ScB2 in Cmmm / DFT-PBE / D(E) averaged from about 0.4 eV below to about 0.4 eV above E$_F$ 0.298 states/eV per atom / ħω_p (directional average) 5.539 eV / ⟨ρλ⟩ (orientational average) 9.993 10⁻¹⁶ Ω m²